amorphous HfO2 surface with OH at an areal density of 6.7 nm⁻², O atom (bonded to H and C, and to Hf of the surface; donating an H bond to O) of intact adsorbed MeOH, coverage 0.84 per nm²; HSE06 ΔSCF on r2SCAN+rVV10 geometries (remark: not checked against measurements; one small patch, and a learned potential made the glass); O 1s BE shift from O bonded to H and C in methanol vapor -1.41 eV
O at the coincidence interface between Rh(111) and bilayer graphene, most stable site, one solute atom per 0.81 nm², matched at 13:16 surface cells, rotated by 13.9°, graphene strained by -1.6% and -1.6%; r2SCAN+rVV10 (remark: an idealized interface, with no sites tried inside the graphene); nearest Rh neighbor distance of the O solute 1.95 Å; nearest C neighbor distance of the O solute 2.46 Å; q_Bader of the O solute -0.84 e; V_Voronoi of the O solute 12.6 Å3
clean (111) surface of copper, reaction Hf(NEtMe)4 → C12H31HfN4* + H* (by C-H scission; Hf(NEtMe)4 = tetrakis(ethylmethylamido)hafnium) at a full inhibitor layer of butanethiol (bound by BuSH → C4H9S* + ½ H2; 6.1 per nm²), 1.48 nm² cell, gas at 10 Pa; transition-state theory on rev-vdW-DF2//r2SCAN+rVV10 (remark: not checked against measurements; a surface atom is drawn up, over an unknown barrier; from a constrained structure, not a true saddle; with estimated vibrations); Arrhenius activation energy for reaction from the adsorbed state (250 °C) 3.24 eV; log10(k/s⁻¹) from the adsorbed state at 250 °C -18.8; lg of the reactive collision probability at the surface at 250 °C -35.3
reaction AlH2(Cp)* → AlH(Cp)* + H* on Al-terminated Al3Ti(110); RPBE//rev-vdW-DF2 (remark: this method puts whole depositions too far uphill); surface reaction energy ΔE, each adsorbate in its own cell 0.17 eV
In-Ga-Zn oxide (amorphous, 4:1:1 metal atomic ratio), In atom (with a share of the trapped electrons; neighbours O at 2.09, 2.18, 2.25 and 2.35 Å; nearest metal In at 2.94 Å; 1.82 Å from the defect) at an O vacancy (charge 0; the missing O was bonded to 2 In and 1 Ga; nearest metals In at 1.6 Å, In at 1.8 Å, Ga at 2.8 Å, In at 3.2 Å and In at 3.9 Å); DFT-r2SCAN (remark: such values missed their lab check, which had only other elements; a learned potential made the glass; includes a lasting rearrangement of the glass); ¹¹⁵In nuclear quadrupole coupling constant (C_Q) -285 MHz; electric field gradient asymmetry parameter 0.25
amorphous SiO2 with 4.1 OH per nm², reaction CH3O3S* + H2 → MeSO3H + H* at a full inhibitor layer of methanesulfonic acid (bound by MeSO3H + OH* → CH3SO3* + H2O; 3.4 per nm²), 1.45 nm² cell, gas at 10 Pa; transition-state theory on HSE06-D3(BJ)//r2SCAN+rVV10 (remark: r2SCAN+rVV10 missed its lab check on layers' densities and losses; one patch of a glass that a learned potential made; the slab has a lower form); Arrhenius activation energy for reaction from the adsorbed state (250 °C) 1.76 eV; log10(k/s⁻¹) from the adsorbed state at 250 °C -7.1; log10 of the backward rate constant (s⁻¹) at 250 °C 0.7; Arrhenius-form activation energy for release of the gaseous product from the surface at 250 °C 0.72 eV; log10 of the rate coefficient for desorption of the gaseous product in s⁻¹ at 250 °C 9.9; lg of the reactive collision probability at the surface at 250 °C -19.6
(111) face of silicon in which each topmost atom carries one OH, surface O atom (bonded to Si, and to Mo of the adsorbate; 0.1 Å below the adsorbate-free surface's top heavy atom) beside the adsorbed product of the step O-H* + MoO2Cl2 → O-MoO2Cl* + HCl, coverage 0.87 per nm²; r2SCAN on r2SCAN+rVV10 geometries (remark: an idealized termination; the product may have lower forms); net Bader charge of the oxygen atom in the ground state -1.28 e
Si3Ge (P-4m2) with B on 12.5% of the Ge sites (1.5×10²¹ cm⁻³), ordered alloy, periodic array of neutral dopants, at the undoped r2SCAN lattice, no spin-orbit coupling; TASK on r2SCAN geometries (remark: the same calculation in HSE06 missed its lab check); conductivity effective mass along c for the undoped host with rigid bands at the same hole concentration 0.344 m_0; optical effective mass perpendicular to the c axis of the undoped host in the rigid-band approximation at the same hole concentration 0.343 m_0
palladium (111) surface, bare before adsorption, with 7.6 × 10¹⁴ H atoms/cm² adsorbed, 0.79 nm² cell; rev-vdW-DF2//r2SCAN+rVV10 (remark: its electronic state is in doubt; r2SCAN+rVV10 missed its lab check on level shifts; r2SCAN+rVV10's magnetism here may be an artefact); vacuum level relative to the Fermi level 5.59 eV; Δφ vs. the unmodified surface 0.09 eV
tetragonal (P4mm) BaTiO3(001) sandwiched between short-circuited Al(001) electrodes, 16 cation planes thick, ending in TiO2 below and BaO above, fcc Al strained to fit the film, abrupt single-domain model, polarized toward the top interface, polarity named as it started; r2SCAN+rVV10 (remark: not checked against measurements; the film lost most of its polarization as it relaxed; an electrode reconstructed); out-of-plane strain ε_33 at the film's midplane (reference: bulk at the same in-plane lattice) -1.1 %
polar orthorhombic (Pca21) ZrO2 with Ba on 6.25% of the cation sites and compensating vacancies on 3.12% of the O sites, (001) film at +2% biaxial strain, one quasi-random Zr30Ba2O62 cell, single domain, axis 1 the long one and 3 along the polarization as counted from fluorite; DFT-PBEsol (remark: not checked against measurements); e33 -2.82 C/m2; e31 -3.07 C/m2; e32 -3.41 C/m2; e15 -0.96 C/m2; e24 0.15 C/m2
a-In-Zn-O (cation ratio In:Zn = 1:1), O atom (bonded to 2 In and 2 Zn; 3.53 Å from the defect) at an O vacancy (charge 0; the missing O was bonded to 3 In and 1 Zn; nearest metals Zn at 1.9 Å, In at 2.1 Å, In at 2.2 Å, In at 2.7 Å and Zn at 3.3 Å); HSE06 on r2SCAN geometries (remark: such values missed their lab check; a learned potential made the glass; the structure isn't a minimum in HSE06; it may ionize in a larger cell); ¹⁷O NMR quadrupolar coupling parameter C_Q -1.90 MHz